First-principles data

ωB97M-V//ωB97X-D3(BJ) predicts that gaseous MoOBr⁻ (anion of: bromooxomolybdenum) (remark: a ground state's spin is unsure) has a spin multiplicity of the ground state of 3.

DD-PBE0 predicts that F on O's site in amorphous InGaZnO4 (at an O site originally bonded to Zn at 1.91 Å, In at 2.16 Å, In at 2.16 Å, In at 2.29 Å, Fermi level at the conduction band minimum, against ½F2 and ½O2) (remark: a learned potential made the glass; not checked against measurements; one site in one model; includes a lasting rearrangement of the glass) has a formation energy in charge state -1 of 1.04 eV.

DFT-r2SCAN gives polar orthorhombic (Pca21) HfO2 with Sc on 6.25% of the cation sites and Nb on 6.25% of the cation sites (stress-free, one quasi-random Hf28Sc2Nb2O64 cell) (remark: not checked against measurements) a bulk modulus (Voigt–Reuss–Hill average) of 213 GPa and a G$_{H}$ of 115 GPa.

B2GP-PLYP-D3(BJ)//ωB97X-D3(BJ) gives dissociative electron attachment to gas-phase MoOFCl yielding MoOCl⁻ + F (remark: not checked against measurements; a ground state's spin is unsure) a thermochemical onset at 0 K of 4.18 eV.

PBE0-D3(BJ)/SMD//B3LYP-D4 with no outer waters predicts that the reaction [In(C$_{2}$O$_{4}$)(H$_{2}$O)$_{4}$]⁺ + C$_{2}$O$_{4}$²⁻ ⇌ [In(C$_{2}$O$_{4}$)$_{2}$(H$_{2}$O)$_{2}$]⁻ + 2 H$_{2}$O in aqueous solution (ligand, in any protonation state: oxalate) (remark: the same calculation in ωB97M-V/SMD missed its lab check; the method's mean absolute error on like measurements is 8.8 log units) has a log₁₀ K$_{bind}$ (25 °C) of 17.2.

ωB97M-V//ωB97X-D3(BJ) gives PO$_{2}$I⁻(g) → PO$_{2}$⁻(g) + I(g) (remark: not checked against measurements) a dissociation energy (T = 0 K) of 1.04 eV.

scalar-relativistic MP2 predicts that an isolated neutral Cr–Sn atom pair (spin-polarized (unrestricted), lowest state found) (remark: unlike r2SCAN's) has a net number of unpaired electrons at 2.2 Å of 8 and a net number of unpaired electrons at 2.4 Å of 8.

rev-vdW-DF2 gives the elementary step CH$_{3}$I* → CH$_{3}$* + I* on the Si-terminated (011) surface of MnP-type RhSi (axes b < a < c) (remark: this method missed its lab check) a barrier height from the adsorbed reactant to the transition state of 0.56 eV and a saddle-point energy with respect to the gaseous reactant of -0.12 eV.

PBEsol on r2SCAN geometries predicts that the mean line of the regular W atoms inside the electrode in a stack of amorphous HfO2 between W(110) electrodes with 6.2 more O per nm² (remark: one small model of the interface; the stack has a lower, rebuilt form) has a 1σ site-to-site variation in initial-state ΔBE(W 4f) of 0.02 eV.

DFT-r2SCAN gives an O vacancy with added 2 H near the interface of amorphous SiO2 on amorphous InGaZnO4 (0.7 Å into the amorphous InGaZnO4 from interface 2) (remark: one site in one model; a lower structure may be missing; not checked against measurements) a binding energy against dissociation into 2 free H atoms (positive = bound), with charge +2 conserved of 5.30 eV.

DFT-PBEsol gives Zr-doped polar orthorhombic (Pca2_1) HfO$_{2}$ with Zr on 25% of cation sites, the dopants filling adjacent cation planes normal to the polar phase's c axis in turn (fully relaxed Hf$_{24}$Zr$_{8}$O$_{64}$ supercell) an average low-frequency dielectric constant at constant strain of 23.2, a low-frequency dielectric constant along [100], the long axis, at constant strain of 20.6, an ε$_{b}$ at fixed strain (static) of 25.8 and a static dielectric constant along the polar c axis at fixed strain of 23.3.

binary-encounter-Bethe (BEB) theory on Hartree-Fock orbitals with an ωB97M-V threshold predicts that gaseous Ti(OEt)4 (name: tetraethoxotitanium) (remark: not checked against measurements; Hartree-Fock's electronic state may differ from DFT's) has a maximum total ionisation cross section by electron impact of 29.6 Å² and an energy of the electron-impact ionisation cross-section maximum of 84 eV.